crystal  symmetry  system  theory  remark  result
amorphous In2O3  -  O atom (bonded to 4 In; 3.28 Å from the defect) at interstitial H (charge -1; as a hydroxyl; nearest metals In at 2.6 Å, In at 2.7 Å, In at 2.9 Å, In at 3.2 Å and In at 3.2 Å)  HSE06 on r2SCAN geometries  such values missed their lab check; a learned potential made the glass; metals trap two of the electrons, and in HSE06 such forms are almost never as stable as charge +1; includes a lasting rearrangement of the glass  quadrupole coupling C_Q of ¹⁷O 2.19 MHz
gas-phase dissociative ionization e⁻ + PH2(hmds) → PH(hmds)⁺ + H + 2 e⁻  -  hmds: bis(trimethylsilyl)amido  B2GP-PLYP-D3(BJ)//ωB97X-D3(BJ)  not checked against measurements  thermochemical threshold energy at 0 K 9.47 eV
hydroxylated α-cristobalite SiO$_{2}$(101) (single silanols, 4.9 OH/nm²)  -  band of the bend of OH bonded to Si (one mode per cell) at the reacting site before the step Hf-O-H* + GaMe3 → Hf-O-GaMe2* + CH4 (earlier: HfCl4 binds at O-H and loses Cl as HCl, then H2O replaces the grafted group's Cl with OH, releasing HCl (three times)), simulation cell of 1.6 nm²  rev-vdW-DF2  not checked against measurements  infrared intensity (per cell, field normal to the surface) 25 km/mol
Nd-doped, O-deficient tetragonal ZrO$_{2}$ (P42/nmc) with Nd on 6.25% of cation sites and compensating vacancies on 1.56% of O sites  -  in-plane cell vectors of the polar phase's (111) plane scaled by +2% biaxial strain, own orientation of lowest energy, one special quasi-random Zr$_{30}$Nd$_{2}$O$_{63}$ cell  r2SCAN+rVV10  this method missed its lab check; the tetragonal cell is distorted, and is tetragonal only on average  energy relative to the polar Pca21 film -11.4 meV per formula unit
monoclinic ZrO$_{2}$  P2$_{1}$/c  substitutional Ga impurity at the Zr site complexed with an O monovacancy (GaZr–VO), charge -2, spin 1/2, on the O site with 3 Zr at a mean 2.09 Å, about C1 symmetry, nucleus: Zr with 7 O at 2.05 to 2.28 Å, 3.38 Å from the atom with the most spin  DD-PBE0 on HSE06 geometries  -  net spin on the atom (in its Voronoi cell) 0.050 electrons
Sn substituting for one Si atom in the top layer of the Ni/Si-terminated NiSi(010) surface  -  indexed with b < a < c  rev-vdW-DF2  -  height of Sn above the clean surface's top atoms 0.63 Å; displacement of Sn from the lattice site 0.71 Å; distance from Sn to the nearest Ni 2.63 Å; distance from Sn to the nearest Si 3.07 Å; Bader charge of Sn 0.33 e; largest displacement of a host atom 0.09 Å
alpha-quartz GeO$_{2}$  P3$_{1}$21  substitutional Li impurity at the Ge site (LiGe)  r²SCAN  -  distance from the Li atom to its nearest neighbour, O (charge +3) 2.01 Å; displacement of the Li atom from the lattice site (charge +3) 2.44 Å; distance from the Li atom to its nearest neighbour, O (charge +2) 1.94 Å; displacement of the Li atom from the lattice site (charge +2) 2.22 Å; distance from the Li atom to its nearest neighbour, O (charge +1) 1.89 Å; displacement of the Li atom from the lattice site (charge +1) 1.99 Å
amorphous Al$_{2}$O$_{3}$ surface at a coverage of 7.2 OH per nm²  -  C atom (bonded to 3 H and C; one of 6 alike) of intact adsorbed W(NtBu)2(NMe2)2, surface concentration Γ = 0.45 nm⁻²  r2SCAN ΔSCF on r2SCAN+rVV10 geometries  its lab check passed, but had no case like this; one small patch, and a learned potential made the glass; the surface is metastable, as it has a lower form; at best metastable, as a reacted form is lower  core-level C 1s binding energy (from the vacuum level of the adsorbate-free surface, calibrated to one measured line) 289.90 eV